* Ru2RhNi2Al5 [P4mm], (110) surface, 6.3 Å film: GGA-PBEsol density of states within about 0.2 eV of the Fermi energy 0.584 states/eV per atom
* CMgTi2(11-20) slab [R3m], 9.2 Å thick film: GGA-PBEsol density of states within about 0.2 eV of the Fermi energy 0.788 states/eV per atom
* Al12Ni(001) slab [Im-3], 7.5 Å thick film: HSE (remark: doubtful) density of states within about 0.2 eV of the Fermi energy 0.303 states/eV per atom
* Hf2Se6Ta [C2/m], freestanding sheet, 2 layers thick: rev-vdW-DF2 density of states within about 0.2 eV of the Fermi energy 0.319 states/eV per atom
* ZrPtGa2 [Pnma], (001) surface, 19.7 Å film: HSE12 density of states within about 0.2 eV of the Fermi energy 0.279 states/eV per atom
* Pd3RhSc4(110) slab [P4/mmm], 11.3 Å thick film: r²SCAN+SOC (remark: doubtful) density of states within about 0.2 eV of the Fermi energy 0.597 states/eV per atom
* MoPt3Ni3 [P63/m], (0001) surface, 4.3 Å film: HSE density of states within about 0.2 eV of the Fermi energy 0.663 states/eV per atom
* WRh3 [I4/mmm], (100) surface, 7.6 Å film: HSE density of states within about 0.2 eV of the Fermi energy 0.577 states/eV per atom
* Y2RhZn6 [P-3m1], (11-20) surface, 11.1 Å film: HSE12s density of states within about 0.2 eV of the Fermi energy 0.513 states/eV per atom
* AuSbSn2(11-20) slab [R-3m], 6.3 Å thick film: r²SCAN density of states within about 0.2 eV of the Fermi energy 0.457 states/eV per atom
* Au8SnZn2(100) slab [C2/m], 14.1 Å thick film: vdW-DF-cx density of states within about 0.2 eV of the Fermi energy 0.277 states/eV per atom
* Ag2CrO2(10-10) slab [P-3m1], 5.0 Å thick film: HSE density of states within about 0.2 eV of the Fermi energy 0.198 states/eV per atom, spin polarization around the Fermi energy 58.46 %, maximum site-projected spin moment 2.470 Bohr magnetons
* BiInMg(001) slab [Pnma], 12.8 Å thick film: v2-sregTM density of states within about 0.2 eV of the Fermi energy 0.276 states/eV per atom
* Cu4Y3Zn2(110) slab [C2/m], 15.5 Å thick film: HISS density of states within about 0.2 eV of the Fermi energy 0.614 states/eV per atom
* Y5Cu4Ga [P4/mmm], (110) surface, 9.7 Å film: GGA-PBEsol density of states within about 0.2 eV of the Fermi energy 0.825 states/eV per atom
* Sb4Sc5Te(001) slab [I4/m], 8.7 Å thick film: HSE density of states within about 0.2 eV of the Fermi energy 0.214 states/eV per atom
* GeVY(100) slab [P4/nmm], 9.6 Å thick film: r²SCAN (remark: doubtful) density of states within about 0.2 eV of the Fermi energy 0.667 states/eV per atom, spin polarization around the Fermi energy 0.11 %, maximum site-projected spin moment 1.804 Bohr magnetons
* NiPdTe(010) slab [Pnma], 7.5 Å thick film: TM density of states within about 0.2 eV of the Fermi energy 0.729 states/eV per atom
* Pd2ScY [Fm-3m]: GGA-PBEsol density of states within about 0.2 eV of the Fermi energy 0.668 states/eV per atom, mean Fermi speed 5.984 10⁵ m/s, shear modulus (VRH average) 30.28 GPa, Hill Young's modulus EH 83.20 GPa, elastic stiffness constant C11 154.4 GPa, elastic stiffness constant C12 87.60 GPa
* Fe2Pt, (001) film, about 11 Å thick, with Co for the outermost Fe: r²SCAN density of states within about 0.2 eV of the Fermi energy 0.701 states/eV per atom, spin polarization around the Fermi energy -57.08 %, maximum site-projected spin moment 3.151 Bohr magnetons
* La3P2Pt3(001) slab [Cmcm], 7.7 Å thick film: GAM density of states within about 0.2 eV of the Fermi energy 0.749 states/eV per atom
* Co3Nb2Sn, thin (10-10)-oriented layer, about 9 Å thick, orientation given in the ordered crystal's axes, with platinum in place of the outermost cobalt: r²SCAN density of states within about 0.2 eV of the Fermi energy 1.157 states/eV per atom
* ordered W0.5Mo0.5Pt2(110) slab [P4/mmm], 7.8 Å thick film: rev-vdW-DF2 density of states within about 0.2 eV of the Fermi energy 0.897 states/eV per atom
* Co7Pt6 [R-3m], (10-11) surface, 12.1 Å film: r²SCAN density of states within about 0.2 eV of the Fermi energy 0.643 states/eV per atom, spin polarization around the Fermi energy -59.76 %, maximum site-projected spin moment 2.219 Bohr magnetons
* La6NS2Se3(010) slab [C2/m], 12.3 Å thick film: r²SCAN density of states within about 0.2 eV of the Fermi energy 0.506 states/eV per atom
* BiHfZr(110) slab [I4mm], 5.3 Å thick film: TM (remark: doubtful) density of states within about 0.2 eV of the Fermi energy 1.106 states/eV per atom
* Ru2Si2Zr [I4/mmm]: HISS density of states within about 0.2 eV of the Fermi energy 0.238 states/eV per atom
* La3RhAl3Ge2 [P-62m]: GGA-PBEsol density of states within about 0.2 eV of the Fermi energy 0.375 states/eV per atom, shear modulus (VRH average) 49.32 GPa, Hill Young's modulus EH 123.5 GPa, elastic stiffness constant C11 120.9 GPa, elastic stiffness constant C12 50.68 GPa, elastic stiffness constant C13 63.69 GPa
* BiTeU(100) slab [P4/nmm], 8.7 Å thick film: HSE density of states within about 0.2 eV of the Fermi energy 0.322 states/eV per atom, spin polarization around the Fermi energy 28.23 %, maximum site-projected spin moment 2.641 Bohr magnetons
* OZr2(001) slab [P42/mnm], 9.8 Å thick film: LDA density of states within about 0.2 eV of the Fermi energy 0.816 states/eV per atom
* IrNi3 [P4/mmm]: HISS (remark: doubtful: the cells may be in different spin or electronic states, so their differences needn't come from the stated change) density of states within about 0.2 eV of the Fermi energy 0.477 states/eV per atom, spin polarization around the Fermi energy -50.15 %, maximum site-projected spin moment 1.034 Bohr magnetons
* MoNb(100) slab [P4/nmm], 9.0 Å thick film: GGA-PBEsol (remark: doubtful) density of states within about 0.2 eV of the Fermi energy 0.921 states/eV per atom